Formula & Space group & Functional & Result \\
\hline
Bi1 Ga1 Sr1 & Pnma & MACE-MPA-0 (machine-learned potential) & modulus of rigidity (Hill average) 15.04 GPa; Young's modulus E in the Hill approximation 39.04 GPa; Hill-averaged Poisson ratio 0.298; isotropic aggregate V$_{P}$ 2.892 km/s; shear sound speed (polycrystalline) 1.552 km/s; Debye characteristic temperature from elastic data 161.7 K \\
CoPt5Cu4 & P4/mmm & EAM (force field) & modulus of rigidity (Hill average) 55.06 GPa; Young's modulus E in the Hill approximation 151.4 GPa; elastic constant C$_{11}$ 293.1 GPa; elastic constant C$_{12}$ 139.2 GPa; elastic constant C$_{13}$ 181.8 GPa; elastic constant C$_{33}$ 223.5 GPa \\
Hf3Ti3Ge2Si & P-62m & PET-OMat-S (machine-learned potential) & modulus of rigidity (Hill average) 75.90 GPa; Young's modulus E in the Hill approximation 192.0 GPa; elastic constant C$_{11}$ 229.8 GPa; elastic constant C$_{12}$ 89.50 GPa; elastic constant C$_{13}$ 96.26 GPa; elastic constant C$_{33}$ 200.7 GPa \\
Al3 Co3 Hf1 Ru3 Zr2 & Imm2 & r²SCAN & modulus of rigidity (Hill average) 111.4 GPa; Young's modulus E in the Hill approximation 281.1 GPa; alloy formation enthalpy from the F$\bar{4}$3m parent compounds HfRuCoAl and ZrRuCoAl 0.278 meV atom⁻¹; Hill-averaged Poisson ratio 0.261; isotropic aggregate V$_{P}$ 6.249 km/s; shear sound speed (polycrystalline) 3.552 km/s \\
ordered ZnSe$_{0.5}$Te$_{0.5}$ & Cm & MACE-MPA-0+D3(BJ) (machine-learned potential) & modulus of rigidity (Hill average) 22.59 GPa; Young's modulus E in the Hill approximation 59.76 GPa; Hill-averaged Poisson ratio 0.323; isotropic aggregate V$_{P}$ 3.963 km/s; shear sound speed (polycrystalline) 2.028 km/s; Debye characteristic temperature from elastic data 229.8 K \\
Al3 Ga2 In1 N12 Sc6 & P$\bar{1}$ & PET-OMat-S (machine-learned potential) & modulus of rigidity (Hill average) 113.5 GPa; Young's modulus E in the Hill approximation 286.4 GPa; maximum phonon frequency at Γ (simulation cell) 697.0 cm-1; alloy formation enthalpy from the P2/m parent compounds AlSc$_{2}$InN$_{4}$ and AlSc$_{2}$GaN$_{4}$ 5.941 meV atom⁻¹; Hill-averaged Poisson ratio 0.262; isotropic aggregate V$_{P}$ 8.361 km/s \\
Ta2Nb4MoC7 & R-3m & MACE-MPA-0 (machine-learned potential) & modulus of rigidity (Hill average) 180.6 GPa; Young's modulus E in the Hill approximation 461.8 GPa; elastic constant C$_{11}$ 572.9 GPa; elastic constant C$_{12}$ 211.8 GPa; elastic constant C$_{13}$ 254.8 GPa; elastic constant C$_{33}$ 538.3 GPa \\
In1 Li1 Nb1 Rh1 & F$\bar{4}$3m & SevenNet-l3i5 (machine-learned potential) & modulus of rigidity (Hill average) 7.47 GPa; Young's modulus E in the Hill approximation 22.07 GPa; elastic constant C$_{11}$ 185.7 GPa; elastic constant C$_{12}$ 151.4 GPa; elastic constant C$_{44}$ 3.96 GPa; Hill-averaged Poisson ratio 0.477 \\
Ga5 Ir1 Zr3 & P$\bar{6}$2m & PET-OMat-S (machine-learned potential) & modulus of rigidity (Hill average) 62.94 GPa; Young's modulus E in the Hill approximation 160.4 GPa; elastic constant C$_{11}$ 180.2 GPa; elastic constant C$_{12}$ 82.75 GPa; elastic constant C$_{13}$ 85.91 GPa; elastic constant C$_{33}$ 196.6 GPa \\
RuPt2Au & R-3m & PET-OMAD-S (machine-learned potential) & modulus of rigidity (Hill average) 71.11 GPa; Young's modulus E in the Hill approximation 194.4 GPa; elastic constant C$_{11}$ 373.0 GPa; elastic constant C$_{12}$ 207.3 GPa; elastic constant C$_{13}$ 166.3 GPa; elastic constant C$_{33}$ 363.1 GPa \\
As2 In3 Sb1 & Cmc2$_{1}$ & PBEsol & modulus of rigidity (Hill average) 23.39 GPa; Young's modulus E in the Hill approximation 60.78 GPa; Hill-averaged Poisson ratio 0.299; calculated Vickers hardness (empirical relation) 3.532 GPa; isotropic aggregate V$_{P}$ 3.803 km/s; shear sound speed (polycrystalline) 2.036 km/s \\
ordered In$_{0.8}$Ga$_{0.2}$P & I$\bar{4}$m2 & SevenNet-0 (machine-learned potential) & modulus of rigidity (Hill average) 28.90 GPa; Young's modulus E in the Hill approximation 74.43 GPa; elastic constant C$_{11}$ 99.44 GPa; elastic constant C$_{12}$ 34.49 GPa; elastic constant C$_{13}$ 42.01 GPa; elastic constant C$_{33}$ 90.25 GPa \\
Cl6 Cs2 Na1 U1 & Fm$\bar{3}$m & PBEsol & modulus of rigidity (Hill average) 9.91 GPa; Young's modulus E in the Hill approximation 25.40 GPa; elastic constant C$_{11}$ 40.66 GPa; elastic constant C$_{12}$ 8.76 GPa; elastic constant C$_{44}$ 7.13 GPa; maximum local spin moment 2.620 μB \\
Fe4 Ni7 Pt3 & P4/mmm & SevenNet-0 (machine-learned potential) & modulus of rigidity (Hill average) 56.26 GPa; Young's modulus E in the Hill approximation 154.2 GPa; elastic constant C$_{11}$ 304.3 GPa; elastic constant C$_{12}$ 109.2 GPa; elastic constant C$_{13}$ 180.7 GPa; elastic constant C$_{33}$ 241.2 GPa \\
Al5 Co2 Hf1 & I4/mmm & PET-OMat-S (machine-learned potential) & modulus of rigidity (Hill average) 93.90 GPa; Young's modulus E in the Hill approximation 225.7 GPa; elastic constant C$_{11}$ 248.4 GPa; elastic constant C$_{12}$ 64.99 GPa; elastic constant C$_{13}$ 68.69 GPa; elastic constant C$_{33}$ 234.5 GPa \\
Au1 Ga1 Sc1 & Pnma & PET-MAD-S 1.6 (machine-learned potential) & modulus of rigidity (Hill average) 36.61 GPa; Young's modulus E in the Hill approximation 97.73 GPa; maximum phonon frequency at Γ (simulation cell) 243.9 cm-1; Hill-averaged Poisson ratio 0.335; isotropic aggregate V$_{P}$ 3.947 km/s; shear sound speed (polycrystalline) 1.967 km/s \\